V₂HfMgO₆ (P1, no. 1)
functional: r2SCAN+U
remark: without LO-TO splitting
ω_max(Γ): 674 cm^-1

Ti₃FeS₆ (P-31c, no. 163)
functional: r²SCAN
√⟨u²⟩ per Cartesian component for Fe at 0 K: 0.059 Å
√⟨u²⟩ per Cartesian component for Ti at 0 K: 0.047 Å
√⟨u²⟩ per Cartesian component for S at 0 K: 0.049 Å

Rb₂Bi₂Se₃O₉F₂ (Cm, no. 8), n-type conduction
functional: HSE06+SOC
thermoelectric power at 600 K and a carrier density of 1e+18 cm⁻³: -617 μV/K
thermoelectric power at 600 K and a carrier density of 1e+19 cm⁻³: -420 μV/K
thermoelectric power at 600 K and a carrier density of 1e+20 cm⁻³: -236 μV/K
thermoelectric power at 600 K and a carrier density of 1e+21 cm⁻³: -96 μV/K

CaSrSb (I4/mmm, no. 139)
functional: r2SCAN+rVV10
mean on-site interatomic force constant (IFC) for Sr: 53 N/m
mean on-site interatomic force constant (IFC) for Ca: 65 N/m
mean on-site interatomic force constant (IFC) for Sb: 65 N/m